Calculated properties

Calculations on FeCoNi2 (space group Pmm2) (+0.75% shear strain between [001] and [100]) with PBEsol yield a mean NN distance of 2.444 Å, a shortest Co–X distance (X in the first shell) of 2.436 Å and a largest Co–ligand distance in the first coordination shell of 2.477 Å.
Calculations on tetragonal Cu<sub>2</sub>Fe<sub>2</sub>O<sub>5</sub>S<sub>2</sub>Sr<sub>3</sub> (space group No. 139) (+2% biaxial strain in the (001) plane, other dimensions held) with r2SCAN yield a mean NN distance of 2.240 Å, a shortest Cu–X distance (X in the first shell) of 2.421 Å and a largest Cu–ligand distance in the first coordination shell of 2.421 Å.
With PBEsol, we obtain for rhombohedral CrRbSe<sub>2</sub> (space group No. 166) (spins 90° spiral) a mean NN distance of 2.747 Å.
Calculations on monoclinic Hg<sub>6</sub>S<sub>2</sub>Se<sub>3</sub>Te (space group No. 6) (on the lattice of Cd6S2Se3Te) with r2SCAN yield a mean NN distance of 2.609 Å and an average distance from the Hg site to its 4 nearest neighbors of 2.654 Å.
Calculations on Na2Ba2UO2S4 (space group P-1) (+3.6% uniaxial strain along [001], other dimensions held) with HSE06 yield a mean NN distance of 2.466 Å, a shortest O–X distance (X in the first shell) of 1.845 Å and a largest O–ligand distance in the first coordination shell of 1.845 Å.
Calculations on trigonal Au<sub>2</sub>Cu<sub>7</sub>Sn<sub>3</sub> (space group No. 156) (on the lattice of Ni2Cu7Sn3) with PBEsol yield a mean NN distance of 2.529 Å and an average distance from the Au site to its 14 nearest neighbors of 2.787 Å.
Calculations on Hf3GeO8 (space group I-42m) (on the lattice of Hf3SiO8) with HSE06 yield a mean NN distance of 1.924 Å and an average distance from the Ge site to its 4 nearest neighbors of 1.764 Å.
With r2SCAN, we obtain for tetragonal ordered Ta<sub>0.4</sub>Nb<sub>0.6</sub> (space group No. 139) (on the lattice of Ta2Mo3) a mean NN distance of 2.768 Å and a d<sub>avg</sub> (Nb site to first-shell neighbours) of 2.915 Å.
With r2SCAN, we obtain for cubic H<sub>3</sub>Ru (space group No. 221) (on the lattice of FeH3) a mean NN distance of 1.840 Å and an average distance from the Ru site to its 12 nearest neighbors of 1.840 Å.
With PBEsol, we obtain for orthorhombic CoMo<sub>3</sub>Ni<sub>2</sub>Pt<sub>2</sub> (space group No. 47) (on the lattice of Fe3CoPt2Ni2) a mean NN distance of 2.534 Å and an average distance from the Mo site to its 12 nearest neighbors of 2.581 Å.
Calculations on monoclinic PSb<sub>2</sub>Te<sub>3</sub> (space group No. 8) (on the lattice of As2PTe3) with r²SCAN+D3(BJ) yield a mean NN distance of 2.765 Å and a d<sub>avg</sub> (Sb site to first-shell neighbours) of 2.908 Å.
With r2SCAN, we obtain for monoclinic Co<sub>2</sub>Ni<sub>13</sub> (space group No. 12) (on the lattice of Fe13Co2) a mean NN distance of 2.456 Å and an average distance from the Ni site to its 8 nearest neighbors of 2.469 Å.
Calculations on Ba2CuAuAs2 (space group C2/m) (+2.25% shear strain between [010] and [100]) with PBEsol yield a mean NN distance of 2.779 Å, a shortest As–X distance (X in the first shell) of 2.443 Å and a largest As–ligand distance in the first coordination shell of 2.624 Å.
Calculations on cubic In<sub>4</sub>ScY<sub>3</sub> (space group No. 229) (on the lattice of Y3ScAl4) with r2SCAN yield a mean NN distance of 3.074 Å and an average distance from the In site to its 8 nearest neighbors of 3.074 Å.
With PBEsol, we obtain for orthorhombic CuMn<sub>3</sub> (space group No. 59) (-2.25% uniaxial strain along [001], other dimensions held) (remark: doubtful) a mean NN distance of 2.415 Å, a shortest Mn–X distance (X in the first shell) of 2.414 Å and a largest Mn–ligand distance in the first coordination shell of 2.492 Å.
Calculations on tetragonal AgBiCu (space group No. 139) (on the lattice of AgCuSn) with r2SCAN yield a mean NN distance of 2.682 Å and an average distance from the Bi site to its 9 nearest neighbors of 2.896 Å.
With HSE06, we obtain for tetragonal tin monoselenide (space group No. 87) (+1.6% biaxial strain in the (001) plane, other dimensions held) a mean NN distance of 2.705 Å, a shortest Se–X distance (X in the first shell) of 2.705 Å and a largest Se–ligand distance in the first coordination shell of 3.323 Å.
Calculations on monoclinic Co<sub>2</sub>Ni<sub>5</sub>Ru<sub>2</sub> (space group No. 12) (on the lattice of Fe2Co2Ni5) with PBEsol yield a mean NN distance of 2.436 Å and an average distance from the Ru site to its 12 nearest neighbors of 2.466 Å.
Calculations on tetragonal Cl<sub>5</sub>Hf<sub>2</sub>O (space group No. 139) (+2% biaxial strain in the (001) plane, other dimensions held) with r2SCAN yield a mean NN distance of 2.312 Å, a shortest O–X distance (X in the first shell) of 1.934 Å and a largest O–ligand distance in the first coordination shell of 1.934 Å.
With r2SCAN, we obtain for rhombohedral C<sub>4</sub>Hf<sub>5</sub>O (space group No. 166) (-3% uniaxial strain along [11-20], other dimensions held) a mean NN distance of 2.241 Å, a shortest Hf–X distance (X in the first shell) of 2.190 Å and a largest Hf–ligand distance in the first coordination shell of 2.381 Å.
With HSE06, we obtain for monoclinic AgAsCsRb (space group No. 11) (on the lattice of CsRbAgSb) a mean NN distance of 3.189 Å and an average distance from the As site to its 2 nearest neighbors of 2.573 Å.
With r2SCAN, we obtain for cubic CdMg<sub>2</sub>Ni (space group No. 225) (on the lattice of Mg2NiCu) a mean NN distance of 2.656 Å and an average distance from the Cd site to its 8 nearest neighbors of 2.656 Å.
With r²SCAN+D3(BJ), we obtain for C2H6Br5SeTa (space group Cmc21) (+1.6% biaxial strain in the (100) plane, other dimensions held) a mean NN distance of 1.699 Å, a shortest H–X distance (X in the first shell) of 1.085 Å and a largest H–ligand distance in the first coordination shell of 1.088 Å.
Calculations on 8H-silicon carbide (+1.8% shear strain between [11-20] and [1-100]) with HSE06 yield a mean NN distance of 1.875 Å, a shortest C–X distance (X in the first shell) of 1.874 Å and a largest C–ligand distance in the first coordination shell of 1.889 Å.
Calculations on SiN2 (space group Pa-3) (+2.4% biaxial strain in the (001) plane, other dimensions held) with HSE06 yield a mean NN distance of 1.608 Å, a shortest N–X distance (X in the first shell) of 1.468 Å and a largest N–ligand distance in the first coordination shell of 1.468 Å.
Calculations on TaCo4Cu (space group F-43m) (+4.5% biaxial strain in the (001) plane, other dimensions held) with PBEsol yield a mean NN distance of 2.471 Å, a shortest Ta–X distance (X in the first shell) of 2.727 Å and a largest Ta–ligand distance in the first coordination shell of 2.904 Å.
With r2SCAN, we obtain for trigonal Mo<sub>3</sub>Nb<sub>2</sub>Ta<sub>4</sub> (space group No. 164) (on the lattice of Nb2W4Mo3) a mean NN distance of 2.725 Å and an average distance from the Ta site to its 8 nearest neighbors of 2.772 Å.
With r2SCAN, we obtain for monoclinic Ag<sub>2</sub>GeSe<sub>8</sub>SiSn<sub>2</sub> (space group No. 5) (-3% biaxial strain in the (010) plane, other dimensions held) a mean NN distance of 2.413 Å, a shortest Ge–X distance (X in the first shell) of 2.361 Å and a largest Ge–ligand distance in the first coordination shell of 2.368 Å.
With PBEsol, we obtain for a sheet of TaReS2Se2 a mean NN distance of 2.436 Å, a thickness excluding van der Waals radii of 3.292 Å, a cell length a of 3.234 Å, a b of 5.596 Å and an average distance from the Re site to its 6 nearest neighbors of 2.451 Å.
Calculations on chalcopyrite CuAlS2 (space group I-42d) (+1% biaxial strain in the (001) plane, other dimensions held) with HSE06 yield a mean NN distance of 2.289 Å, a shortest Cu–X distance (X in the first shell) of 2.351 Å and a largest Cu–ligand distance in the first coordination shell of 2.351 Å.
With r2SCAN, we obtain for orthorhombic Ag<sub>6</sub>Al<sub>5</sub>Ti (space group No. 65) (on the lattice of TiRu6Al5) a mean NN distance of 2.551 Å and a d<sub>avg</sub> (Ag site to first-shell neighbours) of 2.685 Å.
Calculations on Mo4Nb (space group I4/m) (on the lattice of Mo4Cr) with r2SCAN yield a mean NN distance of 2.673 Å and an average distance from the Nb site to its 8 nearest neighbors of 2.697 Å.